Computed values

crystal	space group	functional	LTC in the direction of easiest heat flow at 300 K from the phonon Boltzmann equation at the r2SCAN level [W m⁻¹ K⁻¹]	relative increase in r²SCAN κ_lat at T = 300 K on removing phonon-isotope scattering [%]
tetragonal ordered BeSn0.5Si0.5P2	I-4, no. 82	r2SCAN	46.24	10.11